Relaxed structures from a DFT study of Zr on Si's site at the 30° Shockley partial in Si (Fd-3m)

They can include metastable forms and reference structures, such as a clean host or a free molecule. Learned potentials proposed many of the starting structures, and made any amorphous part.

The defect in the dipole's cell (Si575Zr), relaxed in r2SCAN:
576
Lattice="20.5541 -18.8822 0.9265 19.5229 18.8822 -0.7957 0 0 15.3992" pbc="T T T"
Si 11.991 9.03 -0.318
Si 27.577 9.805 -0.254
Si 25.394 6.663 -0.168
Si 25.368 9.012 -0.181
Si 14.23 9.814 -0.203
Si 14.252 12.183 -0.185
Si 16.551 3.534 -0.082
Si 23.238 3.526 -0.062
Si 16.5 5.89 -0.149
Si 23.181 5.879 -0.119
Si 18.726 6.668 -0.12
Si 18.706 9.025 -0.138
Si 20.931 9.806 -0.133
Si 20.938 12.163 -0.107
Si 23.158 12.946 -0.132
Si 16.493 12.959 -0.117
Si 23.192 15.303 -0.067
Si 21.027 2.74 -0.039
Si 16.546 15.321 -0.047
Si 18.79 16.107 -0.019
Si 12.379 -0.411 0.143
Si 18.922 -0.395 0.088
Si 14.55 0.39 0.072
Si 21.13 0.387 0.073
Si 12.422 -2.779 0.267
Si 25.774 -2.741 0.264
Si 28.087 -6.662 0.406
Si 10.289 -6.037 0.435
Si 10.283 -3.728 0.436
Si 30.339 -3.446 0.448
Si 30.32 -5.837 0.505
Si 8.053 -6.741 0.561
Si 5.875 -2.774 0.67
Si 32.602 -2.686 0.797
Si 5.95 -0.393 0.845
Si 3.786 0.408 0.936
Si 39.515 -0.407 1.077
Si 32.616 -0.297 1.108
Si 37.311 0.399 1.125
Si 4.063 2.762 1.16
Si 6.332 3.528 1.242
Si 6.377 5.893 1.319
Si 33.145 3.671 1.409
Si 30.986 2.822 1.493
Si 33.163 5.993 1.458
Si 8.626 6.646 1.519
Si 28.728 6.671 1.629
Si 28.703 9.023 1.644
Si 10.873 9.84 1.58
Si 9.184 -0.625 1.717
Si 10.95 2.694 1.681
Si 13.136 5.88 1.681
Si 26.519 5.882 1.746
Si 15.355 9.033 1.735
Si 13.174 3.517 1.764
Si 26.567 3.53 1.798
Si 19.845 5.881 1.813
Si 15.367 6.67 1.759
Si 22.064 6.662 1.804
Si 22.039 9.015 1.788
Si 17.588 9.811 1.782
Si 24.256 9.795 1.751
Si 24.255 12.144 1.774
Si 17.603 12.171 1.808
Si 19.834 12.953 1.826
Si 17.682 2.745 1.866
Si 24.364 2.738 1.863
Si 19.901 3.526 1.872
Si 19.882 15.31 1.896
Si 22.109 16.105 1.88
Si 15.598 -0.399 2.044
Si 22.29 -0.4 1.988
Si 28.958 -0.377 1.969
Si 11.245 0.367 2.039
Si 17.804 0.392 2.008
Si 24.503 0.386 1.96
Si 17.954 -16.113 2.09
Si 20.184 -15.321 2.075
Si 20.238 -12.963 2.148
Si 20.183 -3.531 2.116
Si 15.726 -2.753 2.13
Si 22.401 -2.752 2.123
Si 22.468 -12.18 2.166
Si 15.847 -12.132 2.193
Si 15.834 -9.789 2.225
Si 22.487 -9.82 2.197
Si 18.048 -9.013 2.19
Si 24.72 -9.041 2.245
Si 18.022 -6.664 2.18
Si 24.71 -6.679 2.226
Si 13.571 -5.907 2.243
Si 20.239 -5.884 2.171
Si 13.527 -3.553 2.193
Si 26.912 -3.529 2.228
Si 11.391 -9.068 2.346
Si 26.943 -5.893 2.305
Si 9.169 -2.885 2.327
Si 29.143 -2.714 2.315
Si 29.199 -9.853 2.404
Si 11.376 -6.729 2.37
Si 31.442 -6.659 2.464
Si 6.943 -5.96 2.498
Si 6.96 -3.62 2.544
Si 33.686 -5.895 2.653
Si 33.722 -3.525 2.715
Si 7.253 0.364 2.695
Si 35.983 -2.771 2.811
Si 2.714 -0.409 2.852
Si 0.525 0.399 2.9
Si 36.159 -0.407 3.024
Si 33.965 0.448 3.043
Zr 31.079 0.747 3.064
Si 7.477 2.705 3.15
Si 34.177 2.812 3.305
Si 32.05 6.707 3.416
Si 9.748 3.432 3.537
Si 29.858 3.559 3.5
Si 9.753 5.824 3.478
Si 29.847 5.911 3.541
Si 11.992 9.031 3.533
Si 11.988 6.65 3.579
Si 14.228 9.82 3.647
Si 27.585 9.805 3.579
Si 14.319 2.737 3.73
Si 27.67 2.728 3.719
Si 16.496 5.885 3.701
Si 23.187 5.879 3.725
Si 18.723 6.666 3.729
Si 25.4 6.666 3.673
Si 18.706 9.024 3.709
Si 25.372 9.017 3.664
Si 20.931 9.806 3.715
Si 14.245 12.192 3.666
Si 20.944 12.164 3.739
Si 23.167 12.948 3.714
Si 16.489 12.96 3.732
Si 27.749 0.364 3.845
Si 21.031 2.74 3.805
Si 16.545 3.527 3.769
Si 23.24 3.525 3.78
Si 16.538 15.321 3.808
Si 23.213 15.307 3.776
Si 18.78 16.109 3.831
Si 18.958 -0.396 3.922
Si 25.554 -0.409 3.933
Si 21.164 0.387 3.903
Si 21.273 -16.116 3.991
Si 16.881 -15.306 4.041
Si 23.516 -15.323 4.018
Si 19.057 -2.75 4.03
Si 12.226 -0.429 4.048
Si 14.44 0.387 3.951
Si 23.575 -12.964 4.094
Si 16.916 -12.949 4.108
Si 19.137 -12.17 4.083
Si 19.146 -9.812 4.113
Si 21.37 -9.033 4.119
Si 21.351 -6.676 4.105
Si 16.903 -5.892 4.106
Si 23.577 -5.9 4.135
Si 16.849 -3.539 4.054
Si 23.526 -3.543 4.071
Si 12.415 -2.775 4.123
Si 25.748 -2.756 4.114
Si 25.817 -12.19 4.161
Si 12.506 -9.84 4.243
Si 25.842 -9.823 4.184
Si 14.714 -9.033 4.163
Si 14.692 -6.683 4.156
Si 28.082 -9.044 4.302
Si 28.087 -6.665 4.259
Si 10.245 -5.916 4.291
Si 10.225 -3.555 4.299
Si 30.325 -3.462 4.304
Si 8.047 -6.73 4.403
Si 30.326 -5.849 4.358
Si 5.916 -2.795 4.51
Si 32.607 -2.741 4.648
Si 6.128 -0.432 4.633
Si 3.92 0.39 4.739
Si 39.465 -0.403 4.924
Si 32.92 -0.404 5.036
Si 37.263 0.403 4.982
Si 4.082 2.754 4.999
Si 6.345 3.518 5.075
Si 6.385 5.886 5.16
Si 33.127 3.621 5.275
Si 33.142 5.957 5.331
Si 8.631 6.645 5.364
Si 10.875 9.841 5.432
Si 10.923 2.68 5.546
Si 30.942 2.823 5.472
Si 13.128 5.87 5.534
Si 28.716 6.686 5.477
Si 28.696 9.033 5.483
Si 13.16 3.502 5.618
Si 26.555 3.532 5.641
Si 26.511 5.885 5.591
Si 15.362 6.663 5.609
Si 22.065 6.661 5.648
Si 15.354 9.028 5.581
Si 22.039 9.014 5.635
Si 17.588 9.808 5.63
Si 24.255 9.793 5.598
Si 24.25 12.142 5.626
Si 17.687 2.746 5.711
Si 24.352 2.739 5.712
Si 19.903 3.527 5.718
Si 19.848 5.881 5.659
Si 17.607 12.169 5.652
Si 19.838 12.953 5.671
Si 19.889 15.311 5.736
Si 22.118 16.106 5.718
Si 15.633 -0.4 5.849
Si 28.918 -0.378 5.786
Si 17.83 0.393 5.828
Si 24.446 0.385 5.841
Si 17.95 -16.114 5.948
Si 20.18 -15.32 5.93
Si 22.248 -0.404 5.859
Si 20.235 -12.962 6
Si 22.465 -12.176 6.019
Si 22.485 -9.817 6.048
Si 18.039 -9.024 6.044
Si 18.014 -6.672 6.034
Si 20.231 -5.891 6.024
Si 13.534 -3.556 6.041
Si 20.175 -3.537 5.969
Si 15.731 -2.754 5.971
Si 22.391 -2.756 5.977
Si 11.09 0.348 5.988
Si 31.031 0.565 6.009
Si 15.83 -12.153 6.053
Si 15.824 -9.805 6.08
Si 24.719 -9.039 6.097
Si 24.71 -6.677 6.076
Si 13.576 -5.909 6.084
Si 26.905 -3.524 6.075
Si 11.389 -9.07 6.17
Si 11.379 -6.733 6.17
Si 26.942 -5.889 6.155
Si 29.135 -2.708 6.16
Si 29.202 -9.854 6.254
Si 31.445 -6.658 6.323
Si 9.143 -2.874 6.304
Si 6.937 -5.963 6.35
Si 6.942 -3.625 6.422
Si 33.688 -5.888 6.512
Si 33.727 -3.515 6.597
Si 2.761 -0.405 6.644
Si 7.09 0.393 6.646
Si 35.996 -2.758 6.67
Si 0.563 0.399 6.702
Si 36.195 -0.398 6.923
Si 9.14 -0.622 6.959
Si 33.993 0.414 7.019
Si 7.448 2.723 7.019
Si 34.166 2.779 7.167
Si 9.747 5.829 7.332
Si 32.024 6.724 7.275
Si 9.733 3.441 7.393
Si 29.813 3.609 7.402
Si 29.811 5.949 7.403
Si 11.985 6.649 7.43
Si 11.993 9.029 7.383
Si 27.574 9.808 7.421
Si 16.501 5.89 7.549
Si 25.391 6.664 7.522
Si 25.366 9.013 7.512
Si 14.232 9.815 7.494
Si 14.257 12.184 7.513
Si 14.333 2.737 7.576
Si 27.648 2.756 7.574
Si 16.553 3.533 7.617
Si 23.233 3.527 7.631
Si 23.179 5.879 7.575
Si 18.728 6.668 7.577
Si 18.707 9.025 7.559
Si 20.932 9.806 7.564
Si 20.938 12.163 7.59
Si 23.158 12.947 7.564
Si 16.5 12.955 7.58
Si 23.191 15.304 7.629
Si 27.771 0.401 7.69
Si 21.023 2.74 7.656
Si 16.558 15.314 7.652
Si 18.801 16.106 7.678
Si 21.286 -16.117 7.833
Si 12.379 -0.411 7.842
Si 18.917 -0.397 7.785
Si 25.58 -0.402 7.771
Si 14.552 0.389 7.77
Si 21.122 0.386 7.767
Si 16.866 -15.318 7.897
Si 23.528 -15.326 7.858
Si 23.581 -12.966 7.937
Si 19.134 -12.174 7.935
Si 16.841 -3.535 7.906
Si 23.525 -3.541 7.921
Si 19.05 -2.75 7.883
Si 16.913 -12.96 7.963
Si 25.824 -12.196 8.005
Si 19.145 -9.817 7.964
Si 25.845 -9.827 8.032
Si 14.708 -9.029 8.014
Si 21.369 -9.034 7.97
Si 14.683 -6.68 8.008
Si 21.352 -6.677 7.955
Si 16.894 -5.889 7.958
Si 23.577 -5.898 7.985
Si 12.422 -2.779 7.965
Si 25.747 -2.752 7.965
Si 12.494 -9.814 8.095
Si 28.086 -6.664 8.108
Si 10.288 -6.036 8.132
Si 10.283 -3.727 8.134
Si 28.083 -9.044 8.151
Si 8.051 -6.738 8.246
Si 30.321 -5.838 8.209
Si 30.325 -3.448 8.156
Si 5.875 -2.775 8.366
Si 32.59 -2.703 8.517
Si 5.945 -0.393 8.54
Si 3.779 0.408 8.63
Si 39.563 -0.41 8.765
Si 37.38 0.398 8.818
Si 32.816 -0.356 8.935
Si 4.063 2.762 8.858
Si 6.332 3.527 8.941
Si 6.378 5.892 9.018
Si 33.113 3.605 9.126
Si 33.135 5.945 9.173
Si 8.627 6.646 9.219
Si 30.901 2.878 9.329
Si 28.689 6.743 9.324
Si 28.683 9.074 9.337
Si 10.876 9.84 9.28
Si 9.181 -0.624 9.415
Si 10.95 2.694 9.38
Si 13.138 5.879 9.381
Si 26.502 5.898 9.444
Si 15.358 9.032 9.433
Si 24.256 9.796 9.448
Si 13.175 3.516 9.463
Si 26.542 3.544 9.5
Si 19.846 5.882 9.512
Si 15.369 6.669 9.458
Si 22.065 6.662 9.502
Si 22.04 9.016 9.486
Si 17.591 9.81 9.482
Si 24.253 12.146 9.472
Si 17.607 12.169 9.508
Si 19.837 12.952 9.526
Si 17.683 2.746 9.566
Si 24.345 2.745 9.564
Si 19.902 3.527 9.572
Si 19.887 15.309 9.596
Si 22.113 16.104 9.58
Si 15.6 -0.398 9.745
Si 22.256 -0.402 9.697
Si 28.826 -0.383 9.66
Si 11.243 0.367 9.737
Si 17.807 0.393 9.71
Si 24.452 0.391 9.675
Si 17.97 -16.116 9.792
Si 20.193 -15.318 9.774
Si 20.243 -12.962 9.848
Si 20.176 -3.536 9.818
Si 15.727 -2.751 9.83
Si 22.393 -2.755 9.827
Si 15.822 -12.156 9.9
Si 22.472 -12.179 9.866
Si 15.822 -9.807 9.927
Si 22.487 -9.819 9.897
Si 18.038 -9.025 9.891
Si 24.719 -9.041 9.945
Si 18.015 -6.672 9.88
Si 24.708 -6.68 9.926
Si 13.571 -5.902 9.942
Si 20.232 -5.89 9.872
Si 13.528 -3.549 9.892
Si 26.899 -3.529 9.927
Si 30.889 0.618 9.938
Si 11.387 -9.059 10.048
Si 26.938 -5.892 10.005
Si 9.167 -2.884 10.025
Si 29.123 -2.708 10.011
Si 29.201 -9.853 10.104
Si 11.376 -6.722 10.07
Si 31.45 -6.659 10.165
Si 6.943 -5.962 10.192
Si 6.959 -3.622 10.24
Si 33.698 -5.897 10.353
Si 33.742 -3.53 10.422
Si 7.246 0.363 10.394
Si 36.013 -2.771 10.509
Si 2.723 -0.409 10.556
Si 0.537 0.398 10.607
Si 36.294 -0.417 10.725
Si 34.128 0.377 10.794
Si 7.475 2.703 10.85
Si 34.201 2.758 10.997
Si 32.031 6.72 11.117
Si 9.747 3.431 11.236
Si 29.795 3.722 11.224
Si 9.753 5.823 11.178
Si 29.791 6.03 11.241
Si 11.993 9.029 11.233
Si 11.988 6.648 11.279
Si 14.231 9.815 11.346
Si 27.576 9.824 11.287
Si 14.32 2.737 11.43
Si 27.66 2.768 11.418
Si 16.497 5.886 11.401
Si 23.183 5.883 11.429
Si 18.725 6.666 11.43
Si 25.393 6.675 11.377
Si 18.707 9.024 11.411
Si 25.368 9.025 11.366
Si 20.933 9.806 11.416
Si 14.251 12.185 11.365
Si 20.945 12.164 11.441
Si 23.168 12.947 11.415
Si 16.494 12.955 11.435
Si 21.028 2.743 11.51
Si 16.547 3.528 11.47
Si 23.236 3.529 11.487
Si 16.547 15.315 11.509
Si 23.213 15.306 11.478
Si 18.787 16.106 11.534
Si 18.956 -0.394 11.631
Si 25.531 -0.398 11.631
Si 21.159 0.39 11.62
Si 27.705 0.401 11.562
Si 21.279 -16.116 11.691
Si 16.883 -15.313 11.736
Si 23.52 -15.322 11.719
Si 19.058 -2.748 11.733
Si 12.226 -0.427 11.747
Si 14.441 0.388 11.651
Si 16.92 -12.956 11.805
Si 23.579 -12.963 11.793
Si 19.139 -12.171 11.781
Si 19.147 -9.814 11.812
Si 21.371 -9.032 11.818
Si 21.351 -6.676 11.805
Si 16.904 -5.889 11.806
Si 23.577 -5.898 11.835
Si 16.85 -3.537 11.755
Si 23.527 -3.541 11.773
Si 12.415 -2.772 11.823
Si 25.747 -2.746 11.816
Si 25.82 -12.188 11.86
Si 12.511 -9.831 11.94
Si 25.845 -9.821 11.884
Si 14.715 -9.025 11.861
Si 14.694 -6.676 11.855
Si 28.085 -9.041 12.001
Si 28.093 -6.661 11.955
Si 10.243 -5.91 11.99
Si 10.224 -3.55 11.998
Si 30.345 -3.451 11.993
Si 8.042 -6.716 12.107
Si 30.331 -5.84 12.051
Si 5.918 -2.8 12.213
Si 32.63 -2.728 12.345
Si 6.127 -0.435 12.337
Si 3.918 0.388 12.448
Si 30.942 0.613 12.399
Si 39.496 -0.407 12.646
Si 32.998 -0.396 12.697
Si 37.307 0.398 12.706
Si 4.082 2.752 12.701
Si 6.345 3.518 12.776
Si 33.14 3.615 12.943
Si 6.385 5.886 12.86
Si 30.94 2.867 13.045
Si 33.146 5.953 13.015
Si 8.631 6.644 13.064
Si 10.874 9.842 13.13
Si 10.923 2.68 13.246
Si 13.128 5.87 13.234
Si 28.698 6.733 13.199
Si 28.688 9.066 13.2
Si 13.159 3.502 13.318
Si 26.553 3.544 13.345
Si 26.507 5.898 13.297
Si 15.362 6.663 13.309
Si 15.354 9.028 13.283
Si 22.039 9.015 13.338
Si 17.588 9.808 13.332
Si 24.255 9.794 13.304
Si 24.25 12.142 13.33
Si 29.009 -0.352 13.41
Si 17.687 2.747 13.414
Si 24.355 2.743 13.419
Si 19.904 3.528 13.423
Si 19.848 5.882 13.362
Si 22.066 6.662 13.354
Si 17.607 12.168 13.357
Si 19.838 12.952 13.374
Si 19.889 15.311 13.441
Si 22.118 16.105 13.423
Si 17.828 0.395 13.533
Si 17.958 -16.115 13.644
Si 20.185 -15.317 13.629
Si 15.632 -0.398 13.551
Si 22.266 -0.399 13.572
Si 24.469 0.391 13.561
Si 20.24 -12.959 13.698
Si 22.469 -12.173 13.717
Si 15.831 -12.149 13.742
Si 22.489 -9.813 13.746
Si 18.042 -9.021 13.742
Si 18.017 -6.669 13.734
Si 20.234 -5.888 13.724
Si 13.534 -3.553 13.741
Si 20.18 -3.533 13.67
Si 15.731 -2.752 13.672
Si 22.398 -2.752 13.68
Si 11.09 0.348 13.688
Si 15.826 -9.801 13.776
Si 24.723 -9.033 13.796
Si 24.718 -6.669 13.774
Si 13.576 -5.904 13.783
Si 26.925 -3.51 13.771
Si 29.161 -2.688 13.844
Si 11.389 -9.06 13.867
Si 11.379 -6.725 13.868
Si 26.952 -5.878 13.85
Si 29.202 -9.855 13.952
Si 31.444 -6.657 14.017
Si 9.143 -2.874 14.006
Si 6.937 -5.964 14.061
Si 6.943 -3.626 14.127
Si 33.69 -5.898 14.21
Si 33.727 -3.532 14.286
Si 7.092 0.392 14.348
Si 35.989 -2.763 14.364
Si 2.761 -0.406 14.36
Si 0.562 0.397 14.427
Si 36.157 -0.4 14.61
Si 9.142 -0.622 14.661
Si 33.957 0.423 14.711
Si 7.448 2.722 14.72
Si 34.17 2.785 14.852
Si 29.851 3.572 15.029
Si 9.746 5.829 15.032
Si 32.037 6.732 14.956
Si 9.732 3.441 15.093
Si 29.838 5.921 15.072
Si 11.984 6.65 15.129
Si 14.332 2.737 15.276
Si 27.678 2.762 15.263
Si 27.915 0.424 15.375
Si 21.284 -16.117 15.536
Si 25.685 -0.387 15.46
Si 16.868 -15.31 15.587
Si 23.526 -15.326 15.559
Si 23.58 -12.966 15.637
Si 19.139 -12.169 15.631
Si 16.843 -3.533 15.606
Si 23.544 -3.53 15.62
Si 19.051 -2.748 15.583
Si 16.918 -12.952 15.653
Si 25.823 -12.196 15.705
Si 19.15 -9.811 15.662
Si 25.845 -9.826 15.731
Si 14.712 -9.025 15.71
Si 21.374 -9.028 15.668
Si 14.685 -6.677 15.706
Si 21.36 -6.67 15.654
Si 16.896 -5.887 15.657
Si 23.588 -5.889 15.684
Si 12.497 -9.808 15.786
Si 28.083 -9.043 15.849
